Simulation summary

PBEsol + Boltzmann transport run on ε-NiIn (remark: the same calculation in r2SCAN missed its lab check) finished: electrical resistivity due to phonon scattering at 673 K, current along a = 54.5 μΩ cm, electrical resistivity due to phonon scattering at 673 K, current along c = 8.35 μΩ cm, average electrical resistivity over crystal directions at 673 K, phonon scattering only = 19.2 μΩ cm
PBEsol + Boltzmann transport run on La-Cu compound LaCu2 [P6/mmm, No. 191] (remark: the same calculation in r2SCAN missed its lab check) finished: electrical resistivity due to phonon scattering at 673 K, current along a = 35.8 μΩ cm, electrical resistivity due to phonon scattering at 673 K, current along c = 61.4 μΩ cm, average electrical resistivity over crystal directions at 673 K, phonon scattering only = 41.6 μΩ cm
PBEsol + Boltzmann transport run on Sc-Mg-Ru compound Sc3MgRu2 [P4/mmm, No. 123] (remark: the same calculation in r2SCAN missed its lab check) finished: electrical resistivity due to phonon scattering at 673 K, current along a = 33.0 μΩ cm, electrical resistivity due to phonon scattering at 673 K, current along c = 23.3 μΩ cm, average electrical resistivity over crystal directions at 673 K, phonon scattering only = 29.0 μΩ cm
RPBE + Boltzmann transport run on B19 MoIr [Pmma, No. 51] (remark: the same calculation in r2SCAN missed its lab check; the phonons aren't converged) finished: electrical resistivity due to phonon scattering at 673 K, current along a = 26.7 μΩ cm, ρ_ph along the b axis at 673 K = 27.4 μΩ cm, electrical resistivity due to phonon scattering at 673 K, current along c = 28.4 μΩ cm, average electrical resistivity over crystal directions at 673 K, phonon scattering only = 27.5 μΩ cm
PBEsol + Boltzmann transport run on NbAu2 [P6/mmm] (remark: the same calculation in r2SCAN missed its lab check; the phonons aren't converged; the lattice has imaginary phonons at 295 K in one or more functionals) finished: electrical resistivity due to phonon scattering at 673 K, current along a = 57.0 μΩ cm, electrical resistivity due to phonon scattering at 673 K, current along c = 20.6 μΩ cm, average electrical resistivity over crystal directions at 673 K, phonon scattering only = 35.8 μΩ cm
RPBE + Boltzmann transport run on calcium palladium germanide Ca2Pd3Ge [R-3m, No. 166] (remark: the same calculation in r2SCAN missed its lab check) finished: electrical resistivity due to phonon scattering at 673 K, current along a = 46.0 μΩ cm, electrical resistivity due to phonon scattering at 673 K, current along c = 23.0 μΩ cm, average electrical resistivity over crystal directions at 673 K, phonon scattering only = 34.5 μΩ cm
RPBE + Boltzmann transport run on yttrium nickel silicide YNi2Si2 [I4/mmm, No. 139] (remark: the same calculation in r2SCAN missed its lab check) finished: electrical resistivity due to phonon scattering at 673 K, current along a = 48.6 μΩ cm, electrical resistivity due to phonon scattering at 673 K, current along c = 26.7 μΩ cm, average electrical resistivity over crystal directions at 673 K, phonon scattering only = 38.2 μΩ cm
PBEsol + Boltzmann transport run on Pt-Al compound Pt2Al3 [P-3m1, No. 164] (remark: the same calculation in r2SCAN missed its lab check) finished: electrical resistivity due to phonon scattering at 673 K, current along a = 12.7 μΩ cm, electrical resistivity due to phonon scattering at 673 K, current along c = 22.5 μΩ cm, average electrical resistivity over crystal directions at 673 K, phonon scattering only = 14.9 μΩ cm
r2SCAN + SOC + Boltzmann transport run on hexagonal Pd2Si (remark: the same calculation in r2SCAN missed its lab check; the phonons aren't converged) finished: electrical resistivity due to phonon scattering at 673 K, current along a = 58.8 μΩ cm, electrical resistivity due to phonon scattering at 673 K, current along c = 44.0 μΩ cm, average electrical resistivity over crystal directions at 673 K, phonon scattering only = 52.8 μΩ cm
RPBE + Boltzmann transport run on FeB-type HfSi [Pnma, No. 62] (remark: the same calculation in r2SCAN missed its lab check) finished: electrical resistivity due to phonon scattering at 673 K, current along a = 52.2 μΩ cm, ρ_ph along the b axis at 673 K = 48.7 μΩ cm, electrical resistivity due to phonon scattering at 673 K, current along c = 51.1 μΩ cm, average electrical resistivity over crystal directions at 673 K, phonon scattering only = 50.6 μΩ cm
r2SCAN + SOC + Boltzmann transport run on tetragonal Mo5Si3 [I4/mcm, No. 140] (remark: the same calculation in r2SCAN missed its lab check; the mean free path is too short for Boltzmann transport to be reliable) finished: electrical resistivity due to phonon scattering at 673 K, current along a = 104 μΩ cm, electrical resistivity due to phonon scattering at 673 K, current along c = 121 μΩ cm, average electrical resistivity over crystal directions at 673 K, phonon scattering only = 109 μΩ cm
RPBE + Boltzmann transport run on Al3Ni [Pnma] (remark: the same calculation in r2SCAN missed its lab check) finished: electrical resistivity due to phonon scattering at 673 K, current along a = 36.2 μΩ cm, ρ_ph along the b axis at 673 K = 28.2 μΩ cm, electrical resistivity due to phonon scattering at 673 K, current along c = 36.1 μΩ cm, average electrical resistivity over crystal directions at 673 K, phonon scattering only = 33.1 μΩ cm